| Compound | Space group | System | Functional | Ionization potential [eV] |
|---|---|---|---|---|
| orthorhombic SrAl₂Te₂Se₂(011) surface | Cccm | TeSe-terminated, with SrAl₂ beneath, from the bulk band edges | DFT-HSE06 | 6.17 |